Mg2Au4InSn in R-3m
functional: r²SCAN
average Bader volume per Mg atom: 6.0 Å³
average Bader volume per Au atom: 25.8 Å³
average Bader volume per In atom: 17.1 Å³
average Bader volume per Sn atom: 19.9 Å³